Calculated properties

When FeCs₃O₄ (P4̄2m) is calculated with r2SCAN+U, the density is 2.32 g/cm³ and the energy above competing phases is 115 meV/atom.
We ran DFT (PBE) on BeSO₄·H₂O (Cc) and found that its density is 2.10 g/cm³, its energy above competing phases is 21 meV/atom and its cohesive energy is 4.54 eV/atom.
We ran r2SCAN+U on FeMgF₆ (C2/m) and found that its density is 3.29 g/cm³.
When PbSrLi₂ (Fm3̄m) is calculated with r2SCAN+rVV10, the density is 5.48 g/cm³, the cohesive energy is 2.58 eV/atom and the states at Fermi level is 0.037 per eV per atom.
We ran DFT (r2SCAN) on NiCs₂Te₂ (P1̄) and found that its density is 4.64 g/cm³, its energy above competing phases is 52 meV/atom and its cohesive energy is 2.92 eV/atom.
We ran DFT (r2SCAN) on K2Pd3Se4 (Fmmm) and found that its density is 5.07 g/cm³, its energy above competing phases is -44 meV/atom and its cohesive energy is 3.49 eV/atom.
When ZrLi₂Br₄Cl₂ (Cc) is calculated with DFT (r2SCAN), the density is 3.41 g/cm³.
We ran r2SCAN+rVV10 on LaOSe (Cmce) and found that its density is 6.24 g/cm³, its energy above competing phases is 25 meV/atom and its cohesive energy is 6.13 eV/atom.
We ran DFT (r2SCAN) on lithium manganate(V) (Pmn2₁) and found that its density is 2.81 g/cm³, its energy above competing phases is 2 meV/atom and its cohesive energy is 4.49 eV/atom.
We ran r2SCAN+rVV10 on SnZrF₆ (Cmme) and found that its density is 4.88 g/cm³, its energy above competing phases is 7 meV/atom and its cohesive energy is 5.31 eV/atom. As measured, SnZrF6 (phase not stated) has a density of 4.21 g/cm³ (298 K).
We ran r2SCAN+rVV10 on PdCl2 (C2/m) and found that its density is 4.31 g/cm³ and its cohesive energy is 3.03 eV/atom. Experimentally, PdCl2 (phase not stated) has a cohesive energy of 2.83 eV per atom (heats of formation). Experimentally, PdCl2 (rhombic, Pnnm) has a density of 4 g/cm³.
We ran DFT (r2SCAN) on Au₇Pd₂P (P6̄m2) and found that its density is 15.96 g/cm³, its energy above competing phases is 59 meV/atom, its cohesive energy is 3.65 eV/atom and its states at Fermi level is 0.32 per eV per atom.
When Pd₉Ca₂B₅ (P3m1) is calculated with DFT (r2SCAN), the density is 7.55 g/cm³, the cohesive energy is 4.86 eV/atom and the states at Fermi level is 0.47 per eV per atom.
We ran DFT (r2SCAN) on MgY₃H₄ (P4/mmm) and found that its density is 3.90 g/cm³, its energy above competing phases is 2 meV/atom, its cohesive energy is 3.55 eV/atom and its states at Fermi level is 0.30 per eV per atom.
When NiBa₂TlO₅ (Imma) is calculated with r2SCAN+U, the density is 6.97 g/cm³, the energy above competing phases is 43 meV/atom and the states at Fermi level is 0.03 per eV per atom.
We ran r2SCAN+rVV10 on RbBaBi (P-62m) and found that its density is 5.18 g/cm³, its energy above competing phases is 86 meV/atom and its cohesive energy is 2.71 eV/atom.
When Be₄Ni₃Co (Im3̄m) is calculated with DFT (PBE), the density is 6.39 g/cm³, the cohesive energy is 4.74 eV/atom and the states at Fermi level is 0.18 per eV per atom.
We ran DFT (PBE) on Ca4SmO(BO3)3 (Cm) and found that its density is 3.59 g/cm³ and its energy above competing phases is -10 meV/atom.
We ran r2SCAN+U on MnSbO₂F (Cc) and found that its density is 4.98 g/cm³ and its energy above competing phases is 31 meV/atom.
We ran r2SCAN+U on V₂CdO₄ (I4₁/a) and found that its density is 5.59 g/cm³ and its energy above competing phases is -22 meV/atom. Experimentally, V2CdO4 (Fd-3m) has a density of 5.5 g/cm³.
When Nb₃SeI₇ (P3m1) is calculated with r2SCAN+rVV10, the density is 6.03 g/cm³, the energy above competing phases is -32 meV/atom and the cohesive energy is 3.76 eV/atom.
When KAs₂Te (Pnma) is calculated with r2SCAN+rVV10, the density is 4.01 g/cm³ and the cohesive energy is 2.89 eV/atom.
We ran DFT (r2SCAN) on Ta₂HfO₆F₂ (Cmm2) and found that its density is 8.10 g/cm³, its energy above competing phases is 32 meV/atom and its cohesive energy is 7.12 eV/atom.
When Mo₃RbAs₃ (P6₃/m) is calculated with DFT (r2SCAN), the density is 5.66 g/cm³, the energy above competing phases is 126 meV/atom, the cohesive energy is 4.01 eV/atom and the states at Fermi level is 0.74 per eV per atom.